Computed values

orthorhombic Cs2MgO2 (space group Ibam, No. 72) by r²SCAN => theoretical density 4.63 g/cm3, decomposition energy ΔE_d (compound minus competing phases) 56 meV atom⁻¹, E_coh 3.55 eV per atom
monoclinic WAl3 (space group C2/m, No. 12) by r²SCAN => theoretical density 7.31 g/cm3, decomposition energy ΔE_d (compound minus competing phases) 41 meV atom⁻¹, E_coh 4.84 eV per atom, density of states at the Fermi energy 0.32 per eV per atom
B1 VC by GGA-PBEsol => theoretical density 5.99 g/cm3, decomposition energy ΔE_d (compound minus competing phases) 68 meV atom⁻¹, density of states at the Fermi energy 0.54 per eV per atom; vs lab value: density = 5.649 g/cm³ (cubic)
CaNd2Al2O7 (space group I4/mmm) by HSE => theoretical density 6.01 g/cm3, decomposition energy ΔE_d (compound minus competing phases) 25 meV atom⁻¹
orthorhombic Mg8(TeO4)(SO4)7 (space group Cmm2, No. 35) by r²SCAN0 => theoretical density 3.29 g/cm3, decomposition energy ΔE_d (compound minus competing phases) 36 meV atom⁻¹
CaAuAlF10 (space group P3) by r²SCAN+rVV10 => theoretical density 3.45 g/cm3, decomposition energy ΔE_d (compound minus competing phases) 117 meV atom⁻¹, E_coh 4.00 eV per atom
monoclinic Tl2Ca11Co3(SeO3)16 (space group C2, No. 5) by r²SCAN+U => theoretical density 3.79 g/cm3, decomposition energy ΔE_d (compound minus competing phases) 23 meV atom⁻¹
hexagonal W3TeS5 (space group P-62m, No. 189) by r²SCAN+rVV10 => theoretical density 7.92 g/cm3, decomposition energy ΔE_d (compound minus competing phases) 25 meV atom⁻¹, E_coh 5.52 eV per atom